{"formula": "amorphous In-Ga oxide (In:Ga = 2:1)", "case": "O atom (bonded to 3 In; 2.75 Å from the defect) at an O vacancy (charge +2; the missing O was bonded to 4 In; nearest metals In at 2.2 Å, In at 2.3 Å, In at 2.3 Å, In at 2.5 Å and In at 3.6 Å)", "xc": "r2SCAN", "remark": "such values missed their lab check; a learned potential made the glass", "¹⁷O C_Q [MHz]": 4.25, "EFG asymmetry parameter η": 0.78}
{"formula": "zinc-blende GaAs", "sg": "F4̄3m, No. 216", "case": "pair made of a Be-for-Ga substitution and a S-for-As substitution, lowest-energy configuration for each charge state", "xc": "r2SCAN", "diagonal component of the isotropic elastic dipole tensor, P11 = P22 = P33 (charge state 0, positive for lattice expansion) [eV]": -7.3}
{"formula": "MFM capacitor at V = 0 (film: Pca21 Hf₀.₅Zr₀.₅O₂ (001), both electrodes: TiN (111) with Ti termination)", "case": "8 cation planes thick, ordered alloy, rock-salt TiN strained to fit the film, abrupt single-domain model, polarization counted from cubic fluorite, with Nb in place of all the outermost cations and 1/2 O added for each outermost cation at its top interface, polarized toward the top interface", "xc": "RPBE on r2SCAN+rVV10 geometries", "remark": "not checked against measurements", "normal component of the electric field within the film (negative if directed against the polarisation) [MV/cm]": 1.9}
{"formula": "ordered Hf₀.₅Zr₀.₅O₂", "sg": "Pc, No. 7", "case": "pair made of a Sr-for-Hf substitution and a Sr-for-Hf substitution, polar orthorhombic phase, Hf and Zr in alternate (001) planes, charge -1, spin 1/2, about C1 symmetry, nucleus: Sr with 8 O at 2.22 to 2.70 Å, part of the defect, 2.28 Å from the atom with the most spin", "xc": "PBEsol on HSE06 geometries", "remark": "this charge is never the stable one", "site spin magnetisation (Voronoi-cell integration) [electrons]": 0.026}
{"formula": "gas-phase dissociative electron attachment e⁻ + Mg(EtCp)F → Mg(EtCp) + F⁻", "xc": "r2SCAN-D4//ωB97X-D3(BJ)", "remark": "not checked against measurements", "0 K thermochemical threshold energy [eV]": 2.70}
{"formula": "aqueous cleavage of the Si-O bond of SiF2-O in the ring SiF2O(SiH2O) (a cluster model of strained SiO2) by F⁻", "case": "explicit solvation by 3 further H2O, 1 mol dm⁻³ etchant, by an associative mechanism", "xc": "PBE0-D3(BJ)/SMD//B3LYP-D4", "remark": "this method missed its lab check; rough, as its top isn't a saddle", "Gibbs free energy barrier at 25 °C (largest rise from the reactants or any preceding minimum) [kJ mol⁻¹]": 35.8, "lg(k/s⁻¹) per bond from Eyring theory at 25 °C and c(etchant) = 1 mol/L": 6.5}
{"formula": "diamond (C)", "case": "substitutional Pt atom, total magnetic moment 2 μB for q = 0 and 3 μB for q = -1, metastable configuration at q = 0", "xc": "HSE06", "remark": "such barriers missed their lab check, and real ones can be far lower", "Eb (Marcus), electron capture, q = 0 [eV]": 2.45}
{"formula": "4H-SiC", "case": "pair made of an Al-for-Si substitution and a B-for-C substitution, 4H polytype, charge +1, spin 1/2, on the hexagonal site of Si and the quasi-cubic site of C, about Cs symmetry, nucleus: B with 3 Si at 1.93 to 1.96 Å and 1 Al at 2.38 Å, part of the defect and with the most spin", "xc": "DD-PBE0 on HSE06 geometries", "remark": "this charge is never the stable one; probably depends on the cell's size", "isotropic component of the boron-11 hyperfine interaction [MHz]": 3.48, "¹¹B anisotropic hyperfine constant b (A∥ = a + 2b) [MHz]": 11.9, "CQ(¹¹B) [MHz]": 4.69, "site spin magnetisation (Voronoi-cell integration) [electrons]": 0.148}
{"formula": "the first transition state in the aqueous cleavage of the Si-O bond of Si(OH)3-OSi(NH2)3 (a cluster model of silicon oxynitride) by H3PO4", "case": "3 further explicit waters, etchant at 1 mol/L, associative path; at this point: Si-O forms", "xc": "B3LYP-D4/C-PCM", "length of the Si–O bond to the leaving group [Å]": 1.651, "modulus of the imaginary frequency ωi [cm-1]": 122, "interatomic distance r(Si-O) for the developing bond [Å]": 2.221, "angle between the incoming and leaving groups at the reaction center [deg]": 80}
{"formula": "the third transition state in the aqueous cleavage of the Si-O bond of Si(C6H5)(OH)2-OSiH3 (a cluster model of a low-k film or a silane's monolayer) by HF with H3O⁺", "case": "3 further explicit waters, etchant at 1 mol/L, its parts already together, associative path; at this point: H transfer", "xc": "B3LYP-D4/C-PCM", "length of the Si–O bond to the leaving group [Å]": 1.968, "modulus of the imaginary frequency ωi [cm-1]": 430}
{"formula": "gas-phase oxidative addition of SiH₂Cl₂ to the ruthenium complex Ru(cod)(CO)₂, yielding RuH(SiHCl₂)(cod)(CO)₂", "case": "cod: 1,5-cyclooctadiene", "xc": "ωB97X-D3(BJ)", "r_Si–H (broken bond, product geometry) [Å]": 2.51, "MBO(Si···H) for the cleaved bond in the product": 0.06, "d(Ru–Si) of the new bond in the product [Å]": 2.34, "MBO of the newly formed Ru–Si bond in the product": 0.88, "d(Ru–H) of the new bond in the product [Å]": 1.62, "MBO of the newly formed Ru–H bond in the product": 0.75}
{"formula": "complexation reaction [La(C₆H₄O₂)(H₂O)₇]⁺ + C₆H₄O₂²⁻ → [La(C₆H₄O₂)₂(H₂O)₅]⁻ + 2 H₂O in water", "case": "ligand, in any protonation state: catecholate", "xc": "ωB97M-V/C-PCM//B3LYP-D4 with no outer waters", "remark": "the same calculation in ωB97M-V/SMD missed its lab check", "log10 K_assoc at T = 25 °C": 26.3}
{"formula": "diamond-cubic Ge", "sg": "Fd3̄m, No. 227", "case": "substitutional Ta atom, charge state +1, Ta relaxed off-center, resembling an interstitial–vacancy pair, free-carrier scattering neglected", "xc": "HSE06 (partly with r2SCAN force constants) + T-matrix and Boltzmann transport", "remark": "the same calculation in r2SCAN missed its lab check on dopants that give free carriers; rough, as it's largely extrapolated to long waves; from a small supercell, whose images affect the defect strongly", "lattice part of the thermal conductivity at 300 K with 1 × 10²¹ defects per cm³ [W/(m·K)]": 11.4}
{"formula": "IrAl", "sg": "Pm-3m", "case": "Mg on Ir's site", "xc": "RPBE on r2SCAN geometries", "remark": "not checked against measurements", "solution energy of Mg relative to bulk Mg and bulk Ir [eV]": 1.84}
{"formula": "amorphous In-Zn oxide (In:Zn = 1:3)", "case": "O atom (bonded to 4 Zn; 3.87 Å from the defect) at interstitial H (charge +1; as a hydroxyl; nearest metals Zn at 2.4 Å, Zn at 2.4 Å, Zn at 2.6 Å, In at 2.6 Å and In at 2.9 Å)", "xc": "HSE06 on r2SCAN geometries", "remark": "such values missed their lab check; a learned potential made the glass; the sign means little, as η is near 1", "¹⁷O C_Q [MHz]": 2.67}
{"formula": "Hf at the (112̄2)[11̄00] symmetric tilt grain boundary of hcp Ru", "case": "solute concentration at the boundary of 1 atom/0.95 nm²", "xc": "RPBE", "remark": "the same calculation in r2SCAN missed its lab check", "segregation energy at the most stable site, relative to a substitutional site in bulk Ru (negative = favorable segregation) [eV]": -0.53}